Relaxed structures from a DFT study of these cases:
- a Ga dangling bond (backed by two As and one O) with Ge in place of the Ga near the interface of Al2O3 on cation-terminated In0.5Ga0.5As(001)
- a Ga dangling bond (backed by two As and one O) near the interface of Al2O3 on cation-terminated In0.5Ga0.5As(001)

They can include metastable forms and reference structures, such as a clean host or a free molecule. Learned potentials proposed many of the starting structures, and made any amorphous part.

A periodic cell (Al58As48Ga27GeHIn28O98), relaxed in r2SCAN:
261
Lattice="11.849 0 0 0 11.7451 0 0.4268 0.5867 31.418" pbc="T T T"
Ga 9.08 3.157 0.105
In 6.481 5.632 0.08
In 0.546 0.126 0.22
O 7.917 10.623 0.159
In 11.363 6.683 0.287
In 6.16 0.06 0.532
Ga 2.956 9.144 0.934
Ga 9.003 9.308 0.908
As 4.44 4.488 1.417
As 1.992 1.807 1.637
As 7.722 1.798 1.693
As 10.338 4.679 1.651
As 1.6 7.388 1.813
As 7.605 7.471 1.752
As 10.616 10.752 1.94
As 4.471 10.602 2.073
In 0.231 3.121 3.029
In 6.014 3.277 3.112
Ga 3.235 5.931 3.089
Ga 8.957 6.054 3.24
Ga 2.981 0.392 3.349
Ga 9.1 0.362 3.26
In 6.076 8.932 3.318
In 0.171 9.059 3.337
As 1.767 4.599 4.61
As 7.702 10.532 4.644
As 4.52 1.767 4.706
As 10.425 1.848 4.69
As 7.618 4.616 4.717
As 4.381 7.52 4.687
As 10.364 7.543 4.686
As 1.762 10.524 4.788
In 6.085 0.233 6.134
Ga 3.113 3.19 6.14
In 0.18 6.088 6.097
Ga 9.024 9.058 6.135
In 0.108 0.283 6.151
Ga 9.027 3.214 6.182
In 6.036 6.117 6.161
Ga 3.102 9.035 6.2
As 1.738 1.731 7.621
As 7.668 1.711 7.63
As 4.447 4.65 7.64
As 10.408 4.671 7.626
As 1.719 7.571 7.635
As 7.643 7.608 7.616
As 4.482 10.521 7.631
As 10.372 10.53 7.614
Ga 3.094 0.25 9.071
Ga 9.018 0.242 9.093
In 0.131 3.18 9.101
In 6.06 3.185 9.089
Ga 3.089 6.114 9.088
Ga 9.028 6.143 9.063
In 6.051 9.056 9.114
In 11.957 9.053 9.079
As 7.662 4.685 10.544
As 1.7 10.538 10.537
As 4.448 1.724 10.555
As 10.382 1.704 10.576
As 1.705 4.686 10.565
As 4.455 7.558 10.571
As 10.377 7.578 10.574
As 7.654 10.525 10.574
In 6.08 0.29 12.02
Ga 3.07 3.212 11.986
Ga 9.023 3.219 12
Ga 3.037 9.029 11.959
Ga 8.995 9.029 12.023
In 11.971 0.235 12.063
In 6.081 6.126 12.064
In 11.972 6.129 12.078
As 4.422 10.496 13.354
As 1.686 1.808 13.477
As 7.658 1.806 13.486
As 4.443 4.644 13.485
As 10.385 4.632 13.546
As 1.693 7.639 13.547
As 10.341 10.476 13.496
As 7.679 7.577 13.575
Ga 3.097 12.005 14.739
Ga 9.013 0.283 14.88
Ga 3.078 6.114 14.921
In 6.008 9.126 14.89
In 5.995 3.184 15.003
In 11.954 3.201 15.095
Ga 9.039 6.057 15.056
In 11.83 8.984 15.059
As 1.626 10.7 16.204
As 4.508 1.472 16.332
As 7.474 10.764 16.299
As 4.51 7.559 16.382
As 10.381 1.576 16.496
As 7.665 4.537 16.528
As 1.785 4.708 16.477
As 10.391 7.437 16.679
Ga 2.91 9.053 17.408
Ga 8.768 9.114 17.491
Ga 3.078 2.914 17.619
In 6.432 6.441 17.783
In 0.441 0.485 18.01
Ga 8.89 2.82 17.997
O 1.536 8.003 18.156
In 6.088 0.4 18.266
In 0.497 6.189 18.278
O 7.39 8.163 18.388
O 1.629 2.131 18.584
O 7.853 1.504 18.926
O 4.34 3.339 18.946
H 9.66 3.69 19.027
O 2.817 10.031 19.091
O 8.756 10.171 19.121
O 3.374 6.031 19.509
O 4.343 0.711 19.61
Al 1.358 8.994 19.582
Al 7.227 9.306 19.744
O 5.731 10.254 19.669
O 0.736 4.64 19.761
Al 4.588 4.851 19.779
O 6.078 5.842 19.789
O 11.508 9.349 19.834
O 11.679 11.773 19.953
Al 1.165 2.971 20.061
Al 10.203 10.655 20.116
Al 4.049 10.797 20.14
O 11.807 6.98 20.481
Al 4.383 2.26 20.569
Al 8.028 1.489 20.74
O 11.488 2.514 20.827
O 6.286 2.221 20.899
Al 3.109 6.83 20.986
O 2.278 8.338 20.95
O 9.594 0.507 21.109
O 2.61 2.947 21.087
Al 0.476 5.53 21.243
O 7.213 8.226 21.19
Al 6.216 6.729 21.349
Al 11.021 8.358 21.337
O 4.764 4.047 21.378
O 9.611 9.57 21.422
O 8.584 3.11 21.504
Al 11.45 0.85 21.616
O 3.212 10.638 21.807
Al 10.315 3.295 21.942
Al 6.726 3.706 21.902
O 7.36 11.943 21.918
O 2.143 5.681 21.999
O 4.565 6.948 21.982
O 4.313 1.23 22.184
O 10.979 4.921 22.235
O 1.268 0.937 22.398
Al 3.092 4.094 22.428
O 6.944 5.456 22.355
O 9.903 7.407 22.468
Al 8.505 8.57 22.49
O 0.353 9.064 22.529
Al 2.171 9.27 22.465
Al 5.998 1.109 22.6
Al 9.002 11.493 22.786
Al 2.893 12.124 22.828
O 10.886 11.462 23.029
O 11.028 2.34 23.263
O 6.537 2.716 23.355
Al 10.29 6.042 23.482
O 1.621 3.759 23.605
O 2.893 8.123 23.635
O 4.157 4.771 23.712
O 8.562 9.976 23.665
Al 1.045 2.077 23.789
Al 3.823 6.587 23.767
O 7.599 7.704 23.83
Al 11.82 10.239 23.816
O 8.859 1.158 23.942
Al 7.301 5.998 24.035
O 1.801 10.351 24.076
O 8.962 5.189 24.242
O 6.174 0.484 24.382
O 2.811 1.3 24.38
O 11.759 6.371 24.443
Al 7.359 1.782 24.577
Al 1.184 5.117 24.708
O 5.262 6.829 24.747
Al 10.321 1.68 24.895
Al 2.406 8.996 25.099
Al 8.172 8.96 25.089
O 6.797 4.812 25.249
O 2.615 5.982 25.247
O 11.043 9.579 25.247
O 12.109 1.489 25.256
Al 5.041 4.709 25.257
O 6.346 9.578 25.384
O 9.477 7.591 25.545
Al 8.528 4.155 25.72
Al 11.405 7.79 25.708
O 10.233 3.362 25.768
Al 3.701 1.493 25.899
Al 5.389 8.193 25.886
Al 6.086 11.258 25.867
O 7.834 2.529 26.038
O 4.569 3.09 26.039
O 1.259 8.316 26.229
O 3.725 8.793 26.229
O 9.771 0.521 26.292
O 1.074 4.308 26.311
O 4.586 11.853 26.569
O 8.585 9.737 26.677
Al 10.289 10.524 26.702
Al 0.763 1.056 26.851
Al 2.618 5.2 26.948
O 4.515 5.401 26.913
Al 11.417 3.642 27.043
O 11.145 6.607 27.056
Al 9.376 6.681 27.053
O 6.555 7.516 27.078
O 12.144 11.181 27.084
O 2.408 1.561 27.161
O 8.699 5.081 27.247
O 6.958 12.076 27.229
Al 8.468 1.316 27.389
Al 2.593 8.139 27.611
Al 4.853 3.69 27.784
O 11.581 2.067 27.902
Al 7.613 8.891 28.022
Al 5.617 6.376 28.142
O 1.903 6.459 28.051
O 10.805 9.494 28.211
O 3.108 4.055 28.41
O 8.842 7.516 28.441
O 4.153 7.588 28.418
O 6.011 9.764 28.419
Al 5.45 12.077 28.394
O 4.831 2.114 28.55
O 8.666 2.698 28.513
O 6.241 4.648 28.491
Al 12.042 6.19 28.491
O 11.596 4.487 28.596
Al 12.221 10.408 28.643
Al 8 4.267 28.738
O 1.951 9.504 28.73
Al 3.074 1.76 28.83
O 9.278 12.091 28.853
O 3.716 11.821 29.163
Al 10.674 1.315 29.291
Al 5.208 8.592 29.441
Al 9.957 8.514 29.458
O 8.406 9.554 29.5
O 6.207 7.152 29.742
O 11.366 7.213 29.678
Al 3.012 10.415 29.839
Al 8.105 11.211 29.831
O 11.855 11.754 29.775
O 1.752 2.189 29.903
Al 0.546 3.489 29.881
O 6.533 12.053 29.869
Ge 3.021 5.266 30.026
O 8.34 4.782 30.435
O 10.893 2.66 30.545
O 1.355 4.921 30.547
O 4.194 9.349 30.623
O 10.457 8.895 31.155
O 2.165 10.751 31.322

A periodic cell (Al58As48Ga27GeHIn28O98), relaxed in r2SCAN:
261
Lattice="11.849 0 0 0 11.7451 0 0.4268 0.5867 31.418" pbc="T T T"
In 6.511 5.623 0.046
In 0.445 0.083 0.109
Ga 9.095 3.144 0.117
O 7.911 10.61 0.125
In 11.424 6.664 0.287
In 6.167 0.064 0.469
Ga 2.931 9.172 0.866
Ga 8.99 9.288 0.865
As 4.413 4.686 1.517
As 7.68 1.814 1.68
As 10.293 4.724 1.654
As 7.566 7.477 1.745
As 1.756 1.698 1.762
As 1.588 7.456 1.835
As 10.569 10.762 1.922
As 4.455 10.628 2.01
In 0.122 3.23 3.084
In 5.975 3.296 3.103
Ga 9.06 0.38 3.249
Ga 3.19 6.071 3.183
Ga 8.922 6.087 3.246
In 6.042 8.969 3.294
In 0.137 9.105 3.338
Ga 3.035 0.37 3.372
As 1.74 4.644 4.626
As 7.673 10.552 4.637
As 4.497 1.806 4.714
As 10.371 1.866 4.703
As 7.577 4.644 4.713
As 4.374 7.608 4.743
As 10.336 7.576 4.686
As 1.732 10.566 4.793
In 6.068 0.259 6.138
In 0.144 6.127 6.117
Ga 8.998 9.084 6.139
In 11.929 0.324 6.161
Ga 3.078 3.223 6.156
Ga 8.982 3.241 6.189
In 6.016 6.148 6.176
Ga 3.072 9.1 6.235
As 7.636 1.74 7.641
As 1.71 1.765 7.632
As 4.421 4.68 7.643
As 10.374 4.697 7.628
As 1.692 7.61 7.644
As 7.623 7.639 7.625
As 10.347 10.559 7.614
As 4.46 10.571 7.651
Ga 3.071 0.291 9.092
Ga 8.996 0.269 9.099
In 6.031 3.216 9.103
In 11.951 3.216 9.113
Ga 3.063 6.145 9.095
Ga 9.006 6.171 9.074
In 6.029 9.087 9.124
In 11.929 9.086 9.092
As 7.642 4.711 10.549
As 1.68 10.567 10.543
As 10.362 1.728 10.58
As 4.428 1.755 10.571
As 1.684 4.716 10.57
As 4.435 7.583 10.573
As 10.358 7.603 10.581
As 7.636 10.552 10.579
In 6.065 0.316 12.032
Ga 3.049 3.243 11.997
Ga 9.005 3.243 12.007
Ga 3.019 9.054 11.965
Ga 8.978 9.054 12.032
In 11.952 0.262 12.074
In 6.063 6.153 12.073
In 11.954 6.156 12.091
As 4.408 10.516 13.355
As 1.671 1.833 13.481
As 7.645 1.829 13.491
As 4.428 4.668 13.489
As 10.371 4.652 13.549
As 10.328 10.497 13.502
As 7.666 7.6 13.578
As 1.681 7.663 13.552
Ga 3.086 0.283 14.742
Ga 9.003 0.307 14.887
Ga 3.066 6.136 14.93
In 5.996 9.149 14.896
In 5.981 3.206 15.01
In 11.945 3.226 15.105
Ga 9.028 6.078 15.064
In 11.819 9.005 15.069
As 1.621 10.716 16.206
As 4.507 1.481 16.328
As 7.471 10.779 16.302
As 4.507 7.575 16.382
As 10.379 1.592 16.496
As 7.656 4.554 16.528
As 1.781 4.726 16.484
As 10.388 7.449 16.682
Ga 2.907 9.067 17.407
Ga 8.767 9.127 17.494
Ga 3.079 2.923 17.619
In 6.427 6.455 17.791
In 0.436 0.493 18.016
Ga 8.889 2.832 18.001
O 1.534 8.015 18.15
In 6.094 0.406 18.273
In 0.501 6.2 18.3
O 7.389 8.176 18.386
O 1.632 2.136 18.577
O 7.865 1.506 18.92
O 4.348 3.343 18.936
H 9.656 3.717 19.02
O 2.824 10.034 19.088
O 8.762 10.179 19.12
O 3.385 6.035 19.508
O 4.346 0.712 19.592
Al 1.368 8.997 19.587
O 5.741 10.261 19.669
O 0.748 4.637 19.76
Al 4.596 4.851 19.778
O 6.086 5.843 19.787
Al 7.236 9.311 19.754
O 11.516 9.347 19.834
O 11.68 11.773 19.95
Al 1.172 2.967 20.062
Al 10.21 10.653 20.121
Al 4.058 10.798 20.139
O 11.812 6.972 20.471
Al 4.397 2.258 20.564
Al 8.039 1.484 20.739
O 11.489 2.513 20.811
O 6.298 2.212 20.89
O 2.286 8.33 20.948
Al 3.123 6.825 20.993
O 9.602 0.502 21.111
O 2.621 2.939 21.082
Al 0.487 5.524 21.245
O 7.22 8.222 21.191
Al 11.029 8.352 21.335
O 4.778 4.035 21.367
Al 6.224 6.725 21.355
O 9.614 9.558 21.414
O 8.591 3.107 21.495
Al 11.448 0.855 21.625
O 3.218 10.626 21.798
Al 10.32 3.295 21.933
Al 6.733 3.698 21.9
O 7.369 11.93 21.908
O 2.152 5.67 21.991
O 4.577 6.939 21.985
O 4.331 1.21 22.16
O 10.986 4.917 22.228
O 1.273 0.929 22.378
Al 3.096 4.085 22.429
O 6.954 5.447 22.353
O 9.918 7.4 22.466
Al 8.517 8.562 22.491
O 0.36 9.058 22.522
Al 2.18 9.256 22.471
Al 6.011 1.095 22.595
Al 9.004 11.493 22.797
Al 2.9 12.118 22.802
O 10.886 11.45 23.031
O 11.034 2.322 23.24
O 6.544 2.703 23.351
Al 10.304 6.035 23.483
O 1.629 3.75 23.601
O 2.903 8.102 23.636
O 4.183 4.752 23.695
O 8.569 9.969 23.669
Al 1.065 2.063 23.782
Al 3.83 6.561 23.797
O 7.623 7.69 23.826
Al 11.827 10.228 23.818
O 8.853 1.169 23.942
Al 7.299 5.99 24.039
O 1.81 10.333 24.073
O 8.976 5.176 24.235
O 2.822 1.293 24.342
O 6.187 0.462 24.366
O 11.777 6.362 24.436
Al 7.348 1.78 24.595
Al 1.206 5.107 24.724
O 5.299 6.805 24.738
Al 10.333 1.67 24.882
Al 8.19 8.939 25.093
Al 2.42 8.98 25.1
O 12.112 1.448 25.225
Al 5.061 4.655 25.242
O 6.823 4.786 25.246
O 11.038 9.554 25.237
O 2.653 5.937 25.255
O 6.367 9.539 25.388
O 9.487 7.561 25.55
Al 8.554 4.136 25.705
Al 11.421 7.769 25.702
O 10.252 3.346 25.771
Al 6.091 11.222 25.841
Al 3.718 1.458 25.862
Al 5.41 8.154 25.897
O 4.654 3.02 25.963
O 7.843 2.515 26.066
O 1.262 8.308 26.216
O 3.744 8.753 26.224
O 9.77 0.494 26.263
O 1.051 4.298 26.306
O 4.588 11.801 26.53
O 8.602 9.697 26.692
Al 10.298 10.501 26.699
Al 0.752 1.042 26.833
O 4.554 5.351 26.91
Al 2.638 5.103 27.016
O 11.155 6.568 27.049
O 2.411 1.48 27.098
Al 11.428 3.662 27.075
Al 9.391 6.644 27.052
O 6.584 7.466 27.085
O 12.109 11.172 27.069
O 6.959 12.043 27.198
O 8.749 5.028 27.254
Al 8.474 1.262 27.354
Al 2.612 8.088 27.603
Al 4.884 3.65 27.734
O 11.58 2.072 27.881
O 1.929 6.44 27.991
Al 7.636 8.83 28.031
Al 5.619 6.322 28.136
O 3.124 3.795 28.2
O 10.826 9.451 28.214
O 4.177 7.549 28.414
O 6.057 9.708 28.433
Al 5.435 12.082 28.356
O 4.93 2.08 28.485
O 8.833 2.643 28.533
O 6.294 4.597 28.473
Al 12.113 6.205 28.452
O 8.874 7.458 28.46
Al 12.216 10.414 28.629
Al 3.099 1.918 28.72
Al 8.042 4.203 28.725
O 11.73 4.495 28.671
O 1.961 9.514 28.696
O 9.245 12.021 28.798
O 3.717 11.882 29.126
Al 10.546 1.402 29.219
Al 5.204 8.557 29.433
Al 9.993 8.471 29.459
O 8.431 9.487 29.524
O 6.199 7.107 29.75
O 11.435 7.18 29.687
O 11.764 11.782 29.725
Al 3.029 10.461 29.768
Al 8.086 11.148 29.789
O 6.532 12.017 29.836
O 1.763 2.145 29.911
Al 0.583 3.492 29.976
O 8.34 4.737 30.436
O 10.881 2.657 30.563
O 4.19 9.376 30.586
O 1.476 4.589 31.026
O 10.476 8.848 31.168
Ge 3.117 3.788 31.261
O 2.148 10.774 31.254

A periodic cell (Al58As48Ga27GeHIn28O98, charge +2), relaxed in r2SCAN:
261
Lattice="11.849 0 0 0 11.7451 0 0.4268 0.5867 31.418" pbc="T T T"
Ga 9.1 3.119 0.13
O 7.806 10.518 0.139
Ge 2.223 3.042 0.26
In 11.367 6.59 0.28
In 0.123 11.476 0.282
In 6.106 0.013 0.471
Ga 2.902 9.12 0.832
Ga 8.785 9.111 0.823
As 4.269 4.495 1.248
As 7.643 1.756 1.644
As 10.208 4.698 1.682
As 7.376 7.322 1.762
As 1.526 7.41 1.777
As 1.394 1.44 1.885
As 4.384 10.588 2.004
As 10.335 10.512 2.056
In 5.852 3.161 3.02
Ga 2.971 5.923 3.102
In 11.753 3.195 3.213
Ga 8.908 0.31 3.279
Ga 8.796 5.995 3.266
In 5.911 8.899 3.315
Ga 2.977 0.246 3.425
In 0.069 8.94 3.399
As 1.63 4.545 4.639
As 7.557 10.459 4.648
As 4.4 1.742 4.702
As 7.423 4.541 4.67
As 4.253 7.434 4.656
As 10.218 7.46 4.706
As 10.232 1.735 4.755
As 1.628 10.468 4.801
In 5.964 0.176 6.155
In 11.847 0.232 6.212
Ga 2.999 3.149 6.182
Ga 8.834 3.151 6.198
In 11.88 6.039 6.161
In 5.917 6.066 6.174
Ga 2.979 8.965 6.208
Ga 8.907 9.006 6.158
As 1.634 1.692 7.635
As 4.339 4.608 7.648
As 10.258 4.591 7.621
As 1.602 7.524 7.642
As 7.529 7.558 7.611
As 4.364 10.457 7.618
As 10.258 10.47 7.625
As 7.526 1.655 7.652
Ga 3.002 0.204 9.089
Ga 8.919 0.2 9.114
In 11.87 3.146 9.126
In 5.953 3.155 9.129
Ga 2.99 6.079 9.108
Ga 8.925 6.101 9.076
In 5.957 9.021 9.13
In 11.86 9.019 9.114
As 7.575 4.651 10.549
As 1.617 10.504 10.542
As 4.358 1.675 10.561
As 10.294 1.657 10.579
As 1.612 4.654 10.562
As 4.37 7.519 10.57
As 10.29 7.527 10.572
As 7.567 10.486 10.576
In 6.017 0.269 12.042
Ga 2.993 3.186 11.991
Ga 8.956 3.195 12.012
Ga 2.973 9.004 11.972
Ga 8.928 8.998 12.031
In 6.014 6.109 12.085
In 11.904 6.108 12.101
In 11.905 11.959 12.085
As 4.366 10.471 13.353
As 1.626 1.79 13.477
As 7.603 1.785 13.488
As 4.383 4.613 13.475
As 10.33 4.602 13.546
As 1.64 7.619 13.546
As 10.285 10.444 13.492
As 7.626 7.557 13.574
Ga 3.059 12.001 14.74
Ga 3.043 6.101 14.922
In 5.977 9.127 14.896
Ga 8.982 12.019 14.882
In 5.951 3.176 15.013
In 11.92 3.198 15.113
Ga 9.002 6.041 15.063
In 11.794 8.977 15.071
As 1.6 10.692 16.196
As 4.49 1.447 16.329
As 7.456 10.758 16.297
As 4.496 7.544 16.365
As 10.366 1.556 16.492
As 7.632 4.529 16.523
As 1.769 4.698 16.477
As 10.371 7.42 16.675
Ga 2.918 9.058 17.388
Ga 8.773 9.12 17.487
Ga 3.093 2.914 17.623
In 6.435 6.458 17.779
In 0.456 0.494 18.012
Ga 8.89 2.819 17.99
O 1.546 8.009 18.134
In 6.107 0.405 18.278
In 0.507 6.201 18.282
O 7.389 8.18 18.38
O 1.644 2.135 18.583
O 7.87 1.505 18.929
O 4.369 3.349 18.93
H 9.672 3.708 18.994
O 2.846 10.04 19.062
O 8.781 10.181 19.11
O 3.427 6.052 19.487
O 4.37 0.729 19.602
Al 1.387 8.998 19.566
Al 7.252 9.322 19.743
O 5.762 10.278 19.664
O 0.777 4.654 19.751
Al 4.628 4.86 19.763
O 6.124 5.848 19.78
O 11.54 9.368 19.81
O 11.705 11.79 19.951
Al 1.199 2.985 20.062
Al 10.231 10.671 20.108
Al 4.071 10.811 20.124
O 11.857 7.003 20.463
Al 4.418 2.274 20.57
Al 8.063 1.507 20.747
O 11.522 2.532 20.829
O 6.324 2.236 20.907
O 2.323 8.353 20.928
Al 3.165 6.851 20.966
O 9.628 0.527 21.115
O 2.65 2.967 21.081
Al 0.536 5.554 21.23
O 7.26 8.247 21.188
Al 6.266 6.747 21.335
Al 11.066 8.383 21.321
O 4.81 4.063 21.361
O 9.658 9.586 21.41
O 8.625 3.133 21.498
Al 11.488 0.869 21.608
O 3.242 10.661 21.781
Al 10.356 3.327 21.94
Al 6.772 3.732 21.893
O 2.199 5.704 21.98
O 4.618 6.975 21.964
O 7.404 11.98 21.951
O 4.351 1.247 22.186
O 11.039 4.948 22.217
O 7.004 5.482 22.344
O 1.303 0.967 22.399
Al 3.144 4.12 22.416
Al 2.219 9.288 22.439
O 9.962 7.435 22.464
Al 8.561 8.602 22.483
O 0.4 9.104 22.509
Al 6.035 1.15 22.61
Al 9.04 11.549 22.812
Al 2.925 12.135 22.827
O 10.923 11.511 23.045
O 11.07 2.393 23.278
O 6.584 2.76 23.361
Al 10.376 6.071 23.463
O 1.688 3.795 23.611
O 2.947 8.148 23.615
O 4.229 4.802 23.679
O 8.625 10.013 23.664
Al 1.097 2.12 23.784
Al 3.885 6.613 23.755
O 7.671 7.738 23.833
Al 11.879 10.282 23.796
O 8.896 1.208 23.992
Al 7.385 6.029 24.014
O 1.867 10.392 24.047
O 9.052 5.217 24.231
O 6.204 0.537 24.402
O 2.859 1.32 24.377
O 11.843 6.411 24.426
Al 7.383 1.843 24.609
Al 1.277 5.16 24.719
O 5.342 6.849 24.72
Al 10.39 1.733 24.897
Al 2.481 9.04 25.07
Al 8.25 8.994 25.083
Al 5.127 4.739 25.208
O 6.893 4.848 25.238
O 11.11 9.621 25.236
O 12.171 1.553 25.268
O 2.721 5.996 25.255
O 6.427 9.611 25.392
O 9.554 7.626 25.533
Al 8.617 4.189 25.695
Al 11.488 7.827 25.67
O 10.309 3.394 25.812
Al 3.778 1.532 25.868
Al 5.471 8.212 25.853
Al 6.134 11.283 25.861
O 4.721 3.093 25.959
O 7.888 2.576 26.091
O 1.329 8.376 26.202
O 3.811 8.831 26.191
O 9.855 0.568 26.318
O 1.125 4.376 26.322
O 4.645 11.886 26.591
O 8.674 9.757 26.686
Al 10.369 10.555 26.687
Al 0.844 1.133 26.854
O 4.644 5.433 26.889
Al 2.723 5.192 27
O 11.222 6.639 27.029
Al 9.458 6.703 27.023
Al 11.504 3.743 27.077
O 6.652 7.545 27.058
O 12.182 11.264 27.063
O 2.493 1.587 27.157
O 8.826 5.084 27.24
O 7.018 12.098 27.219
Al 8.528 1.306 27.351
Al 2.686 8.174 27.572
Al 4.984 3.743 27.697
O 11.75 2.191 27.987
O 2.01 6.523 27.985
Al 7.703 8.882 28.009
Al 5.688 6.403 28.094
O 3.237 3.907 28.204
O 10.901 9.529 28.225
Al 12.191 6.302 28.418
O 8.939 7.499 28.442
O 4.246 7.633 28.382
Al 5.482 12.186 28.354
O 5.039 2.196 28.511
O 8.985 2.697 28.517
O 6.389 4.676 28.458
O 6.149 9.775 28.468
Al 0.452 10.485 28.598
Al 3.23 2.072 28.738
Al 8.13 4.243 28.681
O 11.781 4.601 28.682
O 2.049 9.617 28.666
O 9.266 12.08 28.857
Al 10.54 1.508 29.189
O 3.759 12.028 29.197
Al 10.053 8.514 29.434
Al 5.252 8.628 29.422
O 8.508 9.528 29.505
O 6.242 7.163 29.725
O 11.524 7.266 29.668
O 11.854 11.882 29.701
Al 3.072 10.573 29.772
Al 8.076 11.168 29.774
O 6.551 12.089 29.838
Al 0.568 3.554 29.953
O 2.12 2.53 30.147
O 8.382 4.721 30.418
O 10.922 2.688 30.577
O 4.224 9.452 30.571
O 1.289 4.66 31.181
O 10.406 8.769 31.201
In 6.948 6.122 31.333
O 2.123 10.761 31.254
